At the DD-RSH-CAM level, a vanadium dopant on a Ga site in luzonite Ga₀.₇₅Al₀.₂₅As (P4̄3m) (ordered alloy) shows a nearest-neighbour V–As distance, charge state -1 of 2.53 Å and an off-center displacement of V (charge state -1) of 0.16 Å.